{"compound": "amorphous InGaZnO4 (cooled at 3 K/ps)", "system": "O atom (bonded to 4 In; 2.64 Å from the defect) at interstitial H (charge -1; as H on metal; nearest metals In at 1.8 Å, Ga at 2.1 Å, Ga at 2.6 Å, Ga at 2.8 Å and Ga at 2.8 Å)", "method": "DFT-r2SCAN", "remark": "not checked against measurements; a learned potential made the glass; usually not the lowest form at this charge; includes a lasting rearrangement of the glass; without the cell's charged background, about 0.2 eV higher per unit of positive charge; with the core hole its sign may differ", "O 1s binding energy shift without final-state effects, relative to the O average in the defect-free film [eV]": 0.46, "change in the atom's initial-state O 1s binding energy on introducing the defect [eV]": -0.31}
{"compound": "In-Ga-O in the amorphous phase (In:Ga at. ratio 1:2)", "system": "O atom (bonded to 1 In and 1 Ga; to 1 In and 2 Ga without the defect; 3.39 Å from the defect) at an O vacancy (charge +2; the missing O was bonded to 1 In and 2 Ga; nearest metals In at 1.9 Å, Ga at 2.0 Å, Ga at 2.1 Å, In at 3.3 Å and In at 3.4 Å)", "method": "DFT-r2SCAN", "remark": "not checked against measurements; a learned potential made the glass; includes a lasting rearrangement of the glass; without the cell's charged background, about 0.2 eV higher per unit of positive charge; with the core hole its sign may differ", "O 1s binding energy shift without final-state effects, relative to the O average in the defect-free film [eV]": -0.26, "change in the atom's initial-state O 1s binding energy on introducing the defect [eV]": -0.45}
{"compound": "amorphous In-Ga-Zn oxide (In:Ga:Zn = 1:4:1)", "system": "O atom (bonded to 1 In and 2 Ga; 3.18 Å from the defect) at an O vacancy (charge 0; the missing O was bonded to 3 Ga; nearest metals Ga at 1.6 Å, Ga at 1.7 Å, Ga at 2.4 Å, Ga at 2.8 Å and Ga at 3.2 Å)", "method": "DFT-r2SCAN", "remark": "not checked against measurements; a learned potential made the glass; with the core hole its sign may differ", "O 1s binding energy shift without final-state effects, relative to the O average in the defect-free film [eV]": -0.47, "change in the atom's initial-state O 1s binding energy on introducing the defect [eV]": -0.11}
{"compound": "amorphous In-Ga-Zn oxide (In:Ga:Zn = 4:2:3)", "system": "O atom (bonded to 2 In and 2 Zn; 3.76 Å from the defect) at interstitial H (charge -1; as a hydroxyl; nearest metals Zn at 2.3 Å, Ga at 2.3 Å, Zn at 2.6 Å, Zn at 2.7 Å and In at 2.7 Å)", "method": "DFT-r2SCAN", "remark": "not checked against measurements; a learned potential made the glass; metals trap two of the electrons, and in HSE06 such forms are almost never as stable as charge +1; without the cell's charged background, about 0.2 eV higher per unit of positive charge; with the core hole its sign may differ", "O 1s binding energy shift without final-state effects, relative to the O average in the defect-free film [eV]": 0.12, "change in the atom's initial-state O 1s binding energy on introducing the defect [eV]": -0.21}
{"compound": "amorphous Ga2O3 (a-Ga2O3)", "system": "O atom (bonded to 3 Ga; 3.18 Å from the defect) at an O vacancy (charge 0; the missing O was bonded to 3 Ga; nearest metals Ga at 1.5 Å, Ga at 1.7 Å, Ga at 2.0 Å, Ga at 2.8 Å and Ga at 3.1 Å)", "method": "DFT-r2SCAN", "remark": "not checked against measurements; a learned potential made the glass; with the core hole its sign may differ", "O 1s binding energy shift without final-state effects, relative to the O average in the defect-free film [eV]": 0.04, "change in the atom's initial-state O 1s binding energy on introducing the defect [eV]": -0.09}
{"compound": "amorphous phase of In-Ga-Zn-O with 2:1:2 cation stoichiometry", "system": "O atom (bonded to 2 In, 1 Ga and 1 Zn; 3.52 Å from the defect) at an O vacancy holding one H (charge +1; as H on metal; the missing O was bonded to 2 In and 2 Zn; nearest metals In at 2.1 Å, In at 2.3 Å, Zn at 2.5 Å, Zn at 3.1 Å and In at 3.7 Å)", "method": "DFT-r2SCAN", "remark": "not checked against measurements; a learned potential made the glass; without the cell's charged background, about 0.2 eV higher per unit of positive charge; with the core hole its sign may differ", "O 1s binding energy shift without final-state effects, relative to the O average in the defect-free film [eV]": 0.65, "change in the atom's initial-state O 1s binding energy on introducing the defect [eV]": 0.29}
{"compound": "amorphous In-Ga-Zn oxide (In:Ga:Zn = 3:1:2)", "system": "O atom (bonded to 1 Ga and 3 Zn; 3.61 Å from the defect) at interstitial H (charge -1; as a hydroxyl; nearest metals In at 2.4 Å, In at 2.5 Å, Ga at 2.6 Å, Zn at 2.7 Å and Zn at 2.8 Å)", "method": "DFT-r2SCAN", "remark": "not checked against measurements; a learned potential made the glass; metals trap two of the electrons, and in HSE06 such forms are almost never as stable as charge +1; without the cell's charged background, about 0.2 eV higher per unit of positive charge; with the core hole its sign may differ", "O 1s binding energy shift without final-state effects, relative to the O average in the defect-free film [eV]": -0.19, "change in the atom's initial-state O 1s binding energy on introducing the defect [eV]": 0.02}
{"compound": "amorphous phase of In-Ga-Zn-O with 3:1:1 cation stoichiometry", "system": "O atom (bonded to 4 In; 2.75 Å from the defect) at interstitial H (charge -1; as H on metal; nearest metals In at 2.0 Å, In at 2.0 Å, In at 2.8 Å, In at 2.9 Å and In at 3.0 Å)", "method": "DFT-r2SCAN", "remark": "not checked against measurements; a learned potential made the glass; usually not the lowest form at this charge; includes a lasting rearrangement of the glass; without the cell's charged background, about 0.2 eV higher per unit of positive charge; with the core hole its sign may differ", "O 1s binding energy shift without final-state effects, relative to the O average in the defect-free film [eV]": 0.19, "change in the atom's initial-state O 1s binding energy on introducing the defect [eV]": 0.03}
{"compound": "amorphous In2O3", "system": "O atom (bonded to 3 In; 2.02 Å from the defect) at an O vacancy holding two H (charge +2; as one H on metal and a hydroxyl; the missing O was bonded to 4 In; nearest metals In at 2.0 Å, In at 2.1 Å, In at 2.7 Å, In at 2.8 Å and In at 3.8 Å)", "method": "DFT-r2SCAN", "remark": "not checked against measurements; a learned potential made the glass; without the cell's charged background, about 0.2 eV higher per unit of positive charge; with the core hole its sign may differ", "O 1s binding energy shift without final-state effects, relative to the O average in the defect-free film [eV]": -0.07, "change in the atom's initial-state O 1s binding energy on introducing the defect [eV]": 0.21}
{"compound": "amorphous phase of In-Ga-Zn-O with 5:1:3 cation stoichiometry", "system": "O atom (bonded to 3 In and 1 Zn; 3.86 Å from the defect) at interstitial H (charge -1; as H on metal; nearest metals In at 1.8 Å, Ga at 2.0 Å, Ga at 2.6 Å, Zn at 2.8 Å and In at 3.4 Å)", "method": "DFT-r2SCAN", "remark": "not checked against measurements; a learned potential made the glass; usually not the lowest form at this charge; without the cell's charged background, about 0.2 eV higher per unit of positive charge; with the core hole its sign may differ", "O 1s binding energy shift without final-state effects, relative to the O average in the defect-free film [eV]": -0.13, "change in the atom's initial-state O 1s binding energy on introducing the defect [eV]": -0.04}
{"compound": "In-Zn-O in the amorphous phase (In:Zn at. ratio 1:3)", "system": "O atom (neighbours Zn at 1.98 Å (which has 4 O), In at 2.12 Å (5 O), In at 2.13 Å (5 O), In at 2.31 Å (6 O)), defect-free, melt-quenched sample 2", "method": "DFT-r2SCAN", "remark": "not checked against measurements; a learned potential made the glass", "O 1s binding energy shift without final-state effects, relative to the O average in the defect-free film [eV]": -0.36}
{"compound": "amorphous In-Ga-Zn oxide (In:Ga:Zn = 1:3:6)", "system": "O atom (bonded to 3 Ga; 3.74 Å from the defect) at an O vacancy holding one H (charge +1; as H on metal; the missing O was bonded to 1 Ga and 3 Zn; nearest metals Zn at 1.7 Å, Zn at 1.9 Å, Zn at 2.2 Å, Ga at 2.9 Å and Zn at 2.9 Å)", "method": "DFT-r2SCAN", "remark": "not checked against measurements; a learned potential made the glass; without the cell's charged background, about 0.2 eV higher per unit of positive charge; with the core hole its sign may differ", "O 1s binding energy shift without final-state effects, relative to the O average in the defect-free film [eV]": 0.55, "change in the atom's initial-state O 1s binding energy on introducing the defect [eV]": -0.08}
{"compound": "amorphous phase of In-Ga-Zn-O with 2:2:1 cation stoichiometry", "system": "O atom (bonded to 1 In and 2 Ga; 2.81 Å from the defect) at interstitial H (charge -1; as H on metal; nearest metals In at 1.9 Å, In at 2.0 Å, Ga at 2.6 Å, Ga at 3.1 Å and In at 3.1 Å)", "method": "DFT-r2SCAN", "remark": "not checked against measurements; a learned potential made the glass; usually not the lowest form at this charge; without the cell's charged background, about 0.2 eV higher per unit of positive charge; with the core hole its sign may differ", "O 1s binding energy shift without final-state effects, relative to the O average in the defect-free film [eV]": 0.57, "change in the atom's initial-state O 1s binding energy on introducing the defect [eV]": -0.13}
{"compound": "In-Zn-O in the amorphous phase (In:Zn at. ratio 1:1)", "system": "O atom (bonded to 3 In and 1 Zn; 2.63 Å from the defect) at an O vacancy (charge 0; the missing O was bonded to 4 In; nearest metals In at 1.9 Å, In at 2.1 Å, In at 2.2 Å, In at 2.4 Å and Zn at 3.5 Å)", "method": "DFT-r2SCAN", "remark": "not checked against measurements; a learned potential made the glass; it may ionize in a larger cell; with the core hole its sign may differ", "O 1s binding energy shift without final-state effects, relative to the O average in the defect-free film [eV]": 0.29, "change in the atom's initial-state O 1s binding energy on introducing the defect [eV]": 0.05}
{"compound": "amorphous In-Ga-Zn oxide (In:Ga:Zn = 2:1:1)", "system": "O atom (bonded to 3 In and 1 Ga; 2.90 Å from the defect) at an O vacancy holding one H (charge +1; as H on metal; the missing O was bonded to 2 In and 1 Ga; nearest metals In at 2.1 Å, In at 2.1 Å, Ga at 2.8 Å, Zn at 3.7 Å and Ga at 3.9 Å)", "method": "DFT-r2SCAN", "remark": "not checked against measurements; a learned potential made the glass; includes a lasting rearrangement of the glass; without the cell's charged background, about 0.2 eV higher per unit of positive charge; with the core hole its sign may differ", "O 1s binding energy shift without final-state effects, relative to the O average in the defect-free film [eV]": 0.61, "change in the atom's initial-state O 1s binding energy on introducing the defect [eV]": 0.22}
{"compound": "amorphous phase of In-Ga-Zn-O with 10:1:1 cation stoichiometry", "system": "O atom (of a hydroxyl; neighbours In at 2.24 Å (which has 6 O), In at 2.40 Å (6 O), In at 2.44 Å (6 O); H at 0.967 Å; 0.97 Å from the defect) at an O vacancy holding two H (charge +2; as one H on metal and a hydroxyl; the missing O was bonded to 4 In; nearest metals In at 2.1 Å, In at 2.2 Å, In at 2.3 Å, In at 2.3 Å and In at 3.4 Å)", "method": "DFT-r2SCAN", "remark": "not checked against measurements; a learned potential made the glass; without the cell's charged background, about 0.2 eV higher per unit of positive charge; with the core hole its sign may differ", "O 1s binding energy shift without final-state effects, relative to the O average in the defect-free film [eV]": 0.92, "change in the atom's initial-state O 1s binding energy on introducing the defect [eV]": 1.64}
{"compound": "amorphous phase of In-Ga-Zn-O with 5:1:6 cation stoichiometry", "system": "O atom (bonded to 1 In and 3 Zn; 2.61 Å from the defect) at an O vacancy (charge +2; the missing O was bonded to 2 In and 1 Zn; nearest metals Zn at 2.1 Å, In at 2.4 Å, In at 2.4 Å, Zn at 3.0 Å and In at 3.3 Å)", "method": "DFT-r2SCAN", "remark": "not checked against measurements; a learned potential made the glass; includes a lasting rearrangement of the glass; without the cell's charged background, about 0.2 eV higher per unit of positive charge; with the core hole its sign may differ", "O 1s binding energy shift without final-state effects, relative to the O average in the defect-free film [eV]": 0.12, "change in the atom's initial-state O 1s binding energy on introducing the defect [eV]": 0.57}
{"compound": "amorphous phase of In-Ga-Zn-O with 4:1:1 cation stoichiometry", "system": "O atom (bonded to 2 In, 1 Ga and 1 Zn; 3.48 Å from the defect) at interstitial H (charge -1; as a hydroxyl; nearest metals Zn at 2.2 Å, In at 2.4 Å, In at 2.6 Å, Ga at 2.7 Å and Zn at 3.2 Å)", "method": "DFT-r2SCAN", "remark": "not checked against measurements; a learned potential made the glass; the structure isn't a minimum in HSE06; metals trap two of the electrons, and in HSE06 such forms are almost never as stable as charge +1; includes a lasting rearrangement of the glass; without the cell's charged background, about 0.2 eV higher per unit of positive charge; with the core hole its sign may differ", "O 1s binding energy shift without final-state effects, relative to the O average in the defect-free film [eV]": 0.33, "change in the atom's initial-state O 1s binding energy on introducing the defect [eV]": -0.04}
{"compound": "In-Ga-O in the amorphous phase (In:Ga at. ratio 1:1)", "system": "O atom (bonded to 2 In and 2 Ga; 3.37 Å from the defect) at interstitial H (charge -1; as a hydroxyl; nearest metals Ga at 2.5 Å, In at 2.7 Å, Ga at 2.8 Å, In at 3.1 Å and Ga at 3.3 Å)", "method": "DFT-r2SCAN", "remark": "not checked against measurements; a learned potential made the glass; it may ionize in a larger cell; metals trap two of the electrons, and in HSE06 such forms are almost never as stable as charge +1; includes a lasting rearrangement of the glass; without the cell's charged background, about 0.2 eV higher per unit of positive charge; with the core hole its sign may differ", "O 1s binding energy shift without final-state effects, relative to the O average in the defect-free film [eV]": 0.11, "change in the atom's initial-state O 1s binding energy on introducing the defect [eV]": 0.01}
{"compound": "In-Ga-O in the amorphous phase (In:Ga at. ratio 3:1)", "system": "O atom (neighbours In at 2.10 Å (which has 5 O), In at 2.16 Å (5 O), In at 2.22 Å (6 O); 3.62 Å from the defect) at an O vacancy holding one H (charge -1; as H on metal; the missing O was bonded to 3 In and 1 Ga; nearest metals In at 2.0 Å, Ga at 2.1 Å, In at 2.5 Å, In at 3.3 Å and In at 3.6 Å)", "method": "DFT-r2SCAN", "remark": "not checked against measurements; a learned potential made the glass; it may ionize in a larger cell; metals trap two of the electrons, and in HSE06 such forms are almost never as stable as charge +1; includes a lasting rearrangement of the glass; without the cell's charged background, about 0.2 eV higher per unit of positive charge; with the core hole its sign may differ", "O 1s binding energy shift without final-state effects, relative to the O average in the defect-free film [eV]": -0.12, "change in the atom's initial-state O 1s binding energy on introducing the defect [eV]": -0.76}